Calculated properties

Q: What does DD-PBE0 on HSE06 geometries give for a vacancy of Al in θ-Al2O3 in C2/m (charge +2, spin 3/2, on the Al site with 4 O at a mean 1.77 Å, about C1 symmetry, nucleus: O with 1 O at 1.32 Å and 1 Al at 2.16 Å, 6.36 Å from the atom with the most spin) (remark: a lower, rearranged state exists; the state is in doubt; the ground state is unsure)?
A: The isotropic part of the ¹⁷O hyperfine tensor is -22.2 MHz, the ¹⁷O dipolar hyperfine coupling T (A∥ = a_iso + 2T) is -37.5 MHz, the ¹⁷O quadrupole coupling constant is 17.6 MHz and the Voronoi spin population of the atom is 0.657 electrons.